DFT results

With RPA@r2SCAN, we obtain for SrNbPO2 (P4/mmm, No. 123) a formation energy of -2.03 eV/atom.
Calculations on In2PSb (P3m1, No. 156) with PET-MAD-S 1.6 (machine-learned potential) yield a bulk modulus of 52 GPa.
With SevenNet-l3i5 (machine-learned potential), we obtain for RbAgSiCl6 (P312, No. 149) (at 2 GPa) a volume of 27.1 Å³/atom.
Calculations on C18H4Cl4N4S4 (P-1) (at 2 GPa) with PBEsol+D3 yield a computed band gap of 1.10 eV.
Calculations on intermetallic FePt2Mn (Pmmm, No. 47) with PBEsol+SOC (remark: not the ground state) yield a net magnetic moment of 1.72 μB/atom.
With MGGAC, we obtain for intermetallic Cu3ZnAl2 (Imma, No. 74) a density of states within about 0.4 eV of the Fermi level of 0.162 states/eV per atom.
With r2SCAN, we obtain for intermetallic HfTiPt9In (I4/mmm, No. 139) a density of states within about 0.4 eV of the Fermi level of 0.393 states/eV per atom.
With MS2, we obtain for the barium platinum palladium antimonide Ba2Pt2Pd2Sb3 (I-4m2, No. 119) (remark: doubtful: it includes the strain energy of another functional's geometry) a formation energy of -0.77 eV/atom.
Calculations on the rubidium cobalt fluoride RbCoF3 (P4/mmm, No. 123) (on the lattice of KCoF3) with SCAN yield a net magnetic moment of 0.00 μB/atom.
Calculations on Nb3Ag (Pm-3n) with r2SCAN-L yield a computed band gap of 0.00 eV. In experiments on Nb3Ag (phase not stated), the band gap is 0 eV (a metal, no gap).
With HSE06, we obtain for B2PAs (R3m, No. 160) (+1.2% biaxial strain in the (10-10) plane) a computed band gap of 1.61 eV.
With LDA, we obtain for the lead tin magnesium telluride Pb3SnMgTe5 (R3m, No. 160) (-3% uniaxial strain along [11-20]) a mean electron effective mass of 0.20 m_e.
Calculations on intermetallic Cr3Pd (Pm-3n, No. 223) with r2SCAN yield a density of states within about 0.2 eV of the Fermi level of 1.400 states/eV per atom.
Calculations on intermetallic TiNbCo4 (Pmma, No. 51) with PBEsol yield a volume of 11.9 Å³/atom.
With OFR2, we obtain for orthorhombic Ti3Sn (at 8 GPa) a density of states within about 0.2 eV of the Fermi level of 0.869 states/eV per atom.
With PBEsol, we obtain for La2Y2Ge2O (I4/mmm, No. 139) a lowest optical phonon at the zone centre (negative if imaginary) of 78.11 cm⁻¹.
With HSE06, we obtain for the lead hafnium titanium oxide Pb2HfTiO6 (I4/mmm, No. 139) a lattice constant a of 5.691 Å, a lattice constant c of 8.047 Å, a density of 9.389 g/cm³ and a mean distance to the nearest neighbour of 2.144 Å.
With PBEsol, we obtain for Ga3PBi2 (P4/mmm, No. 123) a bulk modulus of 57 GPa.
Calculations on Si2N2O (Cmc21, No. 36) (+2.4% shear strain between [100] and [001]) with r2SCAN+D4 yield a computed band gap of 5.59 eV.
With HSE06, we obtain for BaSrLaTaO6 (Cm, No. 8) (+1.5% uniaxial strain along [001]) a longest distance from La to its first shell of neighbours of 2.405 Å and a mean transverse strain of -0.492 %.
Calculations on intermetallic Cd3Y4Fe2 (P2/m, No. 10) with HSE06 (remark: doubtful: it relaxed to a cell whose proportions differ from the given one's by over 8%) yield a computed band gap of 0.00 eV.
Calculations on TiNb6Pb (Amm2) with PBEsol yield a volume of 18.0 Å³/atom.
Calculations on SrAsP2 (P-1, No. 2) (on the lattice of BaAsP2) with r2SCAN yield a computed smallest direct gap of 1.249 eV.
With PBEsol, we obtain for the zinc palladium boride Zn2Pd6B (Fm-3m, No. 225) a density of 10.45 g/cm³, a mean distance to the nearest neighbour of 2.202 Å, a lattice constant a of 7.915 Å and a mean distance from the Zn site to its 12 nearest neighbours of 2.799 Å.
With rVV10, we obtain for CB4Cl6O (R3m, No. 160) (at 1 GPa) (remark: without LO-TO splitting) a highest zone-center phonon frequency of 2114 cm-1.
Calculations on the cadmium mercury telluride Cd5Hg2Te7 (R3m, No. 160) with Stillinger-Weber (force field) yield a lowest optical phonon at the zone centre (negative if imaginary) of 19.27 cm⁻¹.
With HSE06, we obtain for CdHfO3 (R-3) (on the lattice of ZnHfO3) a computed band gap of 5.21 eV.
With PBEsol+D3(BJ), we obtain for CH4P2O (P-421m, No. 113) (at 3 GPa) a mean electron effective mass of 1.05 m_e.
With r2SCAN, we obtain for intermetallic NbRu4Al3 (P4/mmm, No. 123) a formation energy of -0.75 eV/atom.
Calculations on In5GaNAs5 (Cm, No. 8) with r2SCAN yield a mean distance from the Ga site to its first shell of neighbours of 1.982 Å.
Calculations on intermetallic WCu2Al8 (C2/m, No. 12) with optPBE-vdW yield a density of states within about 0.4 eV of the Fermi level of 0.327 states/eV per atom.
With r2SCAN, we obtain for Mn4GeTe5 (R-3m, No. 166) (remark: not the ground state) a density of 6.045 g/cm³, a mean distance to the nearest neighbour of 2.937 Å, a lattice constant a of 4.165 Å, a lattice constant c of 51.03 Å and a mean distance from the Mn site to its 6 nearest neighbours of 2.935 Å.